{"formula": "O_N in a stack of (010)-oriented m-ZrO₂ between (001)-oriented TiN electrodes", "case": "4.2 Å inside the electrode from interface 1, at a site bonded to 6 Ti, 9.2×10¹³ per cm²", "xc": "GGA-PBEsol", "remark": "one site in one model", "Bader charge of the O atom [e]": -1.40}
{"formula": "O_N in an amorphous-HfO₂ stack between TiN(001) electrodes carrying 5.2×10¹⁴ additional O per cm²", "case": "4.3 Å inside the electrode from interface 1, at a site bonded to 6 Ti, 8.6×10¹³ per cm²", "xc": "HSE", "remark": "one site in one model", "Bader charge of the O atom [e]": -1.50}
{"formula": "O interstitial in a stack of monoclinic HfO₂(010) between two Pt(111) electrodes", "case": "2.9 Å inside the electrode from interface 1, 9.4×10¹³ per cm²", "xc": "HSE", "remark": "one site in one model; run without spin", "Bader charge of the O atom [e]": -0.85}
{"formula": "O_N defect in a TiN(111)/orthorhombic Hf₀.₅Zr₀.₅O₂/TiN(111) capacitor", "case": "1.2 Å inside the electrode from interface 1, at a site bonded to 6 Ti, 6.3×10¹³ per cm²", "xc": "GGA-PBEsol", "remark": "one site in one model", "Bader charge of the O atom [e]": -1.42}
{"formula": "H-covered GaN(0001)-2×2 with N adatoms", "case": "neutral O atom on N's site, 1.05 nm² cell", "xc": "r2SCAN+rVV10", "remark": "includes a rearrangement of the surface; the polar slab has an unscreened field", "Bader charge of the O atom (in an adatom's place) [e]": -1.27}
{"formula": "ordered InAs₀.₂₅P₀.₇₅", "sg": "P4̄3m, No. 215", "case": "oxygen in an interstitial position (Oᵢ), an ordered alloy", "xc": "r2SCAN+rVV10", "Bader charge of the O atom (defect charge 0) [e]": -1.48}
{"formula": "O_N in an amorphous-Al₂O₃ stack between TiN(001) electrodes carrying 5.2×10¹⁴ additional O per cm²", "case": "in the electrode's outer plane at interface 1, at a site bonded to 5 Ti, 8.6×10¹³ per cm²", "xc": "GGA-PBEsol", "remark": "one site in one model", "Bader charge of the O atom [e]": -1.32}
{"formula": "O substituting for N in a TaN(001)/monoclinic HfO₂(001)/TaN(001) stack", "case": "in the electrode's outer plane at interface 1, at a site bonded to 5 Ta, 7.5×10¹³ per cm²", "xc": "HSE", "remark": "one site in one model; unstable Bader basins", "Bader charge of the O atom [e]": -1.40}